First-principles data

crystal	space group	method	result
intermetallic ScZrIr	Pnma, orthorhombic	r²SCAN	average Sc Bader charge 1.52 e; average Zr Bader charge 1.39 e; average Ir Bader charge -2.92 e
zirconium chloride (ZrCl)	P-3m1, trigonal	r²SCAN+rVV10	average Zr Bader charge 0.73 e; average Cl Bader charge -0.73 e